First-principles data

r2SCAN ΔSCF on r2SCAN+rVV10 geometries predicts that a C atom (bonded to O and Co; C-O 1.18 Å, C-Co 1.67 Å) of intact adsorbed CoCp(CO)2 on fluorinated monoclinic HfO₂(-111) surface (18.3 F/nm²) (surface coverage 0.76 nm⁻²) (remark: not checked against measurements; the surface is metastable, as it has a lower form; a bond of the surface opens) has an initial-state part of the C 1s shift (relative to C bonded to O and Co in gaseous CoCp(CO)2) of 1.65 eV.